Simulation summary

According to DFT (r2SCAN), TiMoC2 [P63/mmc] has a formation energy from the elements of -0.38 eV per atom.

At the DFT (r2SCAN) level, Cu1 P3 Si4 [Cc] shows a formation energy from the elements of -0.20 eV per atom.

At the DFT (r2SCAN) level, In1 Sr1 Zn1 [P63/mmc] shows a formation energy from the elements of -0.42 eV per atom.

At the r²SCAN+rVV10 level, Np1 Se2 [Cmcm] shows a formation energy from the elements of -1.64 eV per atom.

According to DFT (r2SCAN), Fe2 Li1 O6 Sb1 [Pmn21] has a formation energy from the elements of -1.74 eV per atom.

At the r²SCANh level, Hf2 O6 Sn1 [P21/c] shows a formation energy from the elements of -3.14 eV per atom.

At the DFT (r2SCAN) level, La1 Pt1 Si2 Zn1 [I4mm] shows a formation energy from the elements of -0.82 eV per atom.

According to DFT-PBE, chalcopyrite LiInTe2 has a formation energy from the elements of -0.64 eV per atom.

At the DFT-PBE level, Co2 Fe1 P2 [C2/m] shows a formation energy from the elements of -0.29 eV per atom.

According to r²SCAN+rVV10, Al1 O4 Ru1 [P21/c] has a formation energy from the elements of -2.04 eV per atom.

According to DFT (r2SCAN), Co21 Ir2 Pt6 [C2/m] has a formation energy from the elements of -0.04 eV per atom.

According to DFT-PBE, Cs1 I3 Ra1 [Pnma] has a formation energy from the elements of -1.69 eV per atom.